{"formula": "VC2", "sg": "P6/mmm", "case": "on the lattice of VB2", "xc": "PBE", "DOS within ~0.2 eV of EF [states/eV per atom]": 0.714, "mean carrier speed at the Fermi energy [10⁵ m/s]": 5.281, "highest spin magnetic moment among all atomic sites [μB]": 0.000}